Simulation summary

r²SCAN gives Sn3Cd2S5 [C2/m, no. 12] (remark: doubtful: the gap is so narrow that the bands may be inverted) a hole eff. mass (directional harmonic avg.) of 0.199 m₀.
TM gives SnGeS2Se2 [Cm] (remark: doubtful: differences from other cells or methods may come from unequal k-meshes, smearings or other settings) a hole eff. mass (directional harmonic avg.) of 0.596 m₀.